* monoclinic Na2Ba2B10O17(OH)2 [C2, monoclinic], (2 0 1) surface, terminated by half a layer of Na2O2 over B, from the bulk band edges: HSE06 electron affinity 0.54 eV
* Ruddlesden–Popper NaPrTiO4, (1 0 1) surface, terminated by O (out of TiO) over Ti (out of TiO) and 2 O: r2SCAN surface energy 1.12 J/m2
* rhombohedral Hf2GaN [R-3m, rhombohedral], (0001) surface, terminated by Hf over N: r2SCAN work function 4.62 eV
* orthorhombic sodium tetrafluoroaluminate [Cmcm, orthorhombic], (0 0 1) surface, terminated by half a layer of F over NaAlF, from the bulk band edges: HSE06 electron affinity 1.75 eV
* A-lanthanum oxide, nitrogen-hydrogen pair (N_{O}–H_{i}): HSE06 (remark: shallow levels aren't counted) lowest stable charge -2 e
* tetragonal LaAuSb2 [P4/nmm, tetragonal], (0 0 1) surface, terminated by half a layer of Sb over La: r²SCAN+rVV10 tensile surface stress averaged over directions -0.6 N/m
* orthorhombic ScZr2N2 [Immm, orthorhombic], (0 0 1) surface, terminated by half a layer of Sc over N: r2SCAN outer atoms move out from slab middle (Sc) -0.22 Å
* rhombohedral PbMg3Br8 [R-3m, rhombohedral]: r²SCAN+rVV10 exfoliation energy 11.0 meV/Å², exfoliation energy 51 meV/atom, layer ionisation energy 6.75 eV
* titanite-type CaAlSiO4F, vacancy on the aluminum sublattice (VAl), growth conditions most conducive to defect formation: r²SCAN with HSE06 band edges (remark: further charges may be stable) formation energy with Fermi level at valence band top (charge +1) 5.92 eV, formation energy with Fermi level at valence band top (charge 0) 6.75 eV, formation energy with Fermi level at valence band top (charge -1) 8.33 eV, formation energy with Fermi level at valence band top (charge -2) 9.78 eV, formation energy with Fermi level at valence band top (charge -3) 13.05 eV
* Sc2O3, Ni migration by the interstitial mechanism, bixbyite, charge +2, unpaired electrons: 2: RPA+ on HSE06's orbitals (remark: this method missed its lab check) migration barrier (in all three dimensions) 1.91 eV
* Heusler YAu2In [Fm-3m], (100) surface, ending in half a plane of Au over YIn: r2SCAN work function 4.27 eV
* tetragonal zirconia [P4_2/nmc, tetragonal], Zn_{i} diffusion, tetragonal, 2+ charge state: r2SCAN (remark: r2SCAN's barrier changed by +0.35 eV from the smaller supercell to the larger, so it may not be converged in the cell's size; With this defect the whole of the smaller supercell can distort from the tetragonal structure, and fall in r2SCAN by 0.3 eV; The lowest form's or the saddle's largest moves, in the smaller cell and then in HSE06, add up to over 0.8 Å, so HSE06's value is less sure) migration barrier (in all three dimensions) 2.56 eV
* monoclinic Cu2HgGeSeS3 [Cm, monoclinic], samarium substituting for mercury (SmHg), growth conditions most conducive to defect formation: r²SCAN with HSE06 band edges formation energy with Fermi level at valence band top (charge +1) 0.75 eV, formation energy with Fermi level at valence band top (charge 0) 1.68 eV
* orthorhombic BaLaAgSe2S [Cmcm, orthorhombic], (0 1 1) surface, terminated by Ag over Se, from the bulk band edges: HSE06 ionization energy 5.93 eV
* CuPt-ordered In2AsP [R3m], interstitial P: r²SCAN+rVV10 with HSE06 band edges transition level above valence band (+2/+1) 0.06 eV, transition level below conduction band (+2/+1) 0.77 eV, transition level above valence band (+1/0) 0.24 eV, transition level below conduction band (+1/0) 0.59 eV
* tetragonal strontium nickel molybdate [I4/m, tetragonal], (0 0 1) surface, terminated by Sr2O2 over NiMoO4, from the bulk band edges: HSE06 ionization energy 5.01 eV
* tetragonal Cd2GeSiAs4 [I-4, tetragonal], vacancy on the silicon sublattice (VSi): r²SCAN+rVV10 with HSE06 band edges (remark: further charges may be stable) transition level above valence band (0/-2) 0.89 eV, transition level below conduction band (0/-2) 0.12 eV
* Sr3Mn2O8 [R-3m], (0001) surface, ending in Sr over 3 O, from the bulk band edges: r²SCAN+U electron affinity 1.52 eV
* monoclinic tungsten trioxide [P2_1/c, monoclinic], hole self-trapping: r2SCAN trapping energy 0.34 eV, level above valence band 1.02 eV, distortion energy 0.68 eV
* trigonal Sr5Ta4O15 [P-3c1, trigonal], (0001) surface, terminated by Sr over 3 O, from the bulk band edges: HSE06 ionization energy 6.25 eV
* 3R-MoSeS [R3m], Se on S's site, in the growth that favours it most: r²SCAN+rVV10 with HSE06 band edges formation energy with Fermi level in mid gap 0.01 eV
* zinc telluride, C_{i} diffusion, zinc-blende, 2- charge state: RPA+ on r²SCAN's orbitals (remark: this method missed its lab check) migration barrier (in all three dimensions) 1.02 eV
* coldwellite (Pd3Ag2S), (1 0 0) surface, terminated by PdAg over PdS: r2SCAN surface energy 0.98 J/m2
* triclinic RuMo2Se4 [P-1, triclinic], arsenic substituting for selenium (AsSe), Wyckoff 2i, x = 0.12, y = 0.28, z = 0.88, growth conditions giving the defect its lowest formation energy: r²SCAN with HSE06 band edges formation energy with Fermi level in mid gap 0.66 eV
* orthorhombic disilicon dinitride oxide [Cmc2_1, orthorhombic], oxygen-hydrogen pair (O_{N}–H_{i}): HSE06 (remark: O_N–H_i(+2) is lower with its parts further apart) metastable transition level above valence band (+2/+1) 3.37 eV, metastable transition level below conduction band (+2/+1) 3.23 eV
* AgScS2 [P-3m1], Ag on Sc's site: r²SCAN with HSE06 band edges (remark: further charges may be stable) unpaired electrons (charge 0) 2, unpaired electrons (charge -1) 1, unpaired electrons (charge -2) 0.00
* CaCu5-type ThFe5, (10-11) surface, terminated by half a layer of Fe over ThFe2: r2SCAN work function 3.55 eV
* InAl2Sb3 [Cc], interstitial Al, in the growth that favours it most: r²SCAN+rVV10 with HSE06 band edges (remark: further charges may be stable) formation energy with Fermi level in mid gap 2.78 eV
* tetragonal Nb2AuSn [I4/mmm, tetragonal], (0 0 1) surface, terminated by half a layer of AuSn over 2 Nb: r2SCAN outer atoms move out from slab middle (Sn) -0.07 Å, outer atoms move out from slab middle (Au) -0.30 Å
* monoclinic Sc2GeTe4 [C2/m, monoclinic], hydrogen interstitial defect (H_{i}): r²SCAN+rVV10 with HSE06 band edges transition level above valence band (+1/-1) 0.24 eV, transition level below conduction band (+1/-1) 0.56 eV
* PrHo3S6 [P21/m], Mg on Ho's site, site 2e at 0.16 0.25 0.59: HSE06 (remark: 4f levels left out) transition level above valence band (+1/-1) 0.29 eV, transition level below conduction band (+1/-1) 1.50 eV
* tetragonal Pd5SnSi [P4/mmm, tetragonal], (1 0 1) surface, terminated by Pd over Pd and SnSi: r2SCAN work function 4.52 eV